{"formula": "pristine RuAl (110) facet", "case": "surface Ru atom (bonded to 6 Al and 4 Ru, and to Cl of the adsorbate; 0.2 Å above the adsorbate-free surface's top heavy atom; one of 4 alike) beside intact adsorbed NbCl5, coverage 1.00 per nm²", "xc": "PBEsol ΔSCF on r2SCAN+rVV10 geometries", "remark": "its lab check passed, but had no case like this; at best metastable, as a reacted form is lower", "Ru 3d5/2 relative binding energy (substrate line set to zero) [eV]": 0.28}